formula	space group	case	theory	remark	result
amorphous SiO2 with 1.4 free OH per nm²	-	top Si atom (originally bonded to 4 O) carrying 1 OiPr (the surface has 1 H on its O atoms), 1.45 nm² cell	r²SCAN+rVV10	one patch of a glass that a learned potential made; the site is in a strained three-membered ring; the surface is metastable, as it has a lower form	Bader charge of the Si atom 3.34 e; total Bader charge of the ligands -0.82 e; outward displacement of the Si atom -0.34 Å; length of the Si atom's shortest bond to the surface 1.61 Å; number of the Si atom's remaining bonds to the surface 2
polar orthorhombic (Pca21) Hf0.5Zr0.5O2 with Mn on 3.12% of the cation sites and compensating vacancies on 1.56% of the O sites	-	stress-free, one quasi-random Zr16Hf15MnO63 cell, single domain, axis 1 the long one and 3 along the polarization as counted from fluorite	r2SCAN meta-GGA	not checked against measurements	piezoelectric constant e33 -1.20 C/m²; piezoelectric constant e31 -1.68 C/m²; piezoelectric constant e32 -1.59 C/m²; piezoelectric constant e15 -0.26 C/m²; piezoelectric constant e24 0.65 C/m²
an isolated pair of neutral Mg and I atoms	-	lowest electronic state found, relative to the separate atoms	scalar-relativistic Hartree-Fock	not checked against measurements	interaction energy (0.5 Å apart) 1222.8 eV; interaction energy (0.6 Å apart) 724.8 eV; interaction energy (0.7 Å apart) 453.8 eV; interaction energy (0.8 Å apart) 281.0 eV; interaction energy (0.9 Å apart) 176.2 eV; interaction energy (1 Å apart) 114.2 eV
Hf₀.₅Zr₀.₅O₂ in the antipolar orthorhombic Pbca structure with a non-compensated O vacancy content of 3.12% (per O site)	-	cell and ions relaxed to zero stress, single Hf₁₆Zr₁₆O₆₂ SQS cell	HSE06 on r²SCAN+rVV10 geometries	not checked against measurements	highest filled level relative to the polar Pca21 phase's (aligned at the anions) -0.03 eV; lowest empty level relative to the polar Pca21 phase's (aligned at the anions) 0.04 eV
wurtzite GaN with Dy on 33.3% of the cation sites	-	stress-free, one quasi-random Ga32Dy16N48 cell	r²SCAN+rVV10	-	volume per cation site 26.51 Å³; c/a ratio 1.566; mean internal parameter u 0.3882
MoF₆	#62	-	rev-vdW-DF2	not checked against measurements; has imaginary modes	energy of formation -2.6 eV/atom
Hf₀.₂₅Zr₀.₇₅O₂ (polar orthorhombic Pca2₁) doped with Gd on 12.5% of the cation sublattice and charge-balanced by vacancies on 3.12% of O sites	-	cell and ions relaxed to zero stress, single Zr₂₁Hf₇Gd₄O₆₂ SQS cell	r²SCAN+rVV10	not checked against measurements; the polar phase is strongly distorted; a more distorted form of the stress-free polar phase is lower	lattice constant a 5.249 Å; lattice constant b 5.125 Å; lattice constant c 5.127 Å
InAs	-	Ge incorporated on the In sublattice, defect charge +1, concentration 1e20 cm⁻³, carrier-phonon scattering not included	PBEsol (partly with r²SCAN force constants) + T-matrix and Boltzmann transport	the same calculation in r2SCAN missed its lab check on dopants that give free carriers; the host's gap nearly or wholly closes in this functional	lattice thermal conductivity at 300 K (with only the defect's mass change) 19.1 W/(m K)